{"compound": "InSc2CSn", "space_group": "P4/mmm", "system": "in the unit cell of AgSc2CSn", "method": "HSE", "computed band-gap energy [eV]": 0.0}
{"compound": "Nb2CuCS2", "space_group": "P3m1", "method": "LAK", "computed band-gap energy [eV]": 0.0}
{"compound": "double perovskite strontium aluminum niobate", "system": "+2.4% strain applied along the [111] axis", "method": "GLLB-SC", "computed band-gap energy [eV]": 5.5}
{"compound": "Sr2Au4AgSn3", "space_group": "P-4m2", "method": "HSE", "computed band-gap energy [eV]": 0.0}
{"compound": "Fe2AgGa3", "space_group": "P4/mmm", "system": "spins alternating (110) planes", "method": "r²SCAN", "computed band-gap energy [eV]": 0.0}
{"compound": "RbLaO2", "space_group": "R-3m", "method": "M11", "computed band-gap energy [eV]": 9.7}
{"compound": "URuSb2", "space_group": "P4/nmm", "method": "LDA", "computed band-gap energy [eV]": 0.0}
{"compound": "ZrCuGe", "space_group": "P4/nmm", "method": "N12", "computed band-gap energy [eV]": 0.0}
{"compound": "Fe3AlSiGe", "space_group": "P4/nmm", "method": "AM05", "computed band-gap energy [eV]": 0.0}
{"compound": "Ni2PdCuSn4", "space_group": "P-3m1", "method": "LAK", "computed band-gap energy [eV]": 0.0}
{"compound": "VWB4", "space_group": "Pmmm", "system": "+1% strain applied along the [100] axis", "method": "HSE", "computed band-gap energy [eV]": 0.0}
{"compound": "In3Se4", "space_group": "R-3m", "system": "at p = 1 GPa", "method": "HSE06+D3(BJ)", "computed band-gap energy [eV]": 0.0, "expt.": "In3Se4 (phase not stated): optical gap 0.55 eV (approximate, self-doped n-type)"}